Formula, Symmetry, System, Functional, Result
Al3PAs2, "Imm2, No. 44", -, PBE, lattice constant a 3.998 Å; lattice constant b 11.99 Å; lattice constant c 5.654 Å; density 3.206 g/cm³; mean distance to the nearest neighbour 2.419 Å
Hf4TiCN4, "R3m, No. 160", +1.5% [11-20] uniaxial strain, PBE, lattice constant a 3.196 Å; lattice constant c 38.75 Å; density 11.95 g/cm³; mean distance to the nearest neighbour 2.231 Å; shortest distance from C to its first shell of neighbours 2.184 Å; longest distance from C to its first shell of neighbours 2.255 Å
Li2TaNbO6 (lithium tantalum niobium oxide), "R-3, No. 148", -, PBE, lattice constant a 5.210 Å; lattice constant c 13.85 Å; density 5.870 g/cm³; mean distance to the nearest neighbour 1.998 Å; shortest distance from Nb to its first shell of neighbours 1.995 Å; longest distance from Nb to its first shell of neighbours 1.995 Å
InGa5N6 (indium gallium nitride), "Cm, No. 8", +1% [001] uniaxial strain, r2SCAN, lattice constant a 16.90 Å; lattice constant b 3.235 Å; lattice constant c 5.333 Å; density 6.236 g/cm³; mean distance to the nearest neighbour 1.963 Å; shortest distance from N to its first shell of neighbours 1.912 Å
In5P3As2, "I-4m2, No. 119", -, PBE, lattice constant a 4.282 Å; lattice constant c 30.20 Å; density 4.899 g/cm³; mean distance to the nearest neighbour 2.614 Å
intermetallic Co2Pt3PdNi2, "Pmm2, No. 25", biaxially strained by -2% in the (100) plane, PBE, lattice constant a 3.835 Å; lattice constant b 3.744 Å; lattice constant c 7.353 Å; density 14.58 g/cm³; mean distance to the nearest neighbour 2.581 Å; shortest distance from Pd to its first shell of neighbours 2.611 Å
CaYScTe2Se2, P2/m, -, PBEsol, lattice constant a 6.891 Å; lattice constant b 4.160 Å; lattice constant c 7.162 Å; density 4.867 g/cm³; mean distance to the nearest neighbour 2.790 Å; β of the conventional cell 102.7 °
intermetallic Ni2PtPd, "C2/m, No. 12", biaxially strained by -1% in the (001) plane, PBEsol, lattice constant a 8.404 Å; lattice constant b 2.639 Å; lattice constant c 4.659 Å; density 13.66 g/cm³; mean distance to the nearest neighbour 2.570 Å; shortest distance from Pt to its first shell of neighbours 2.569 Å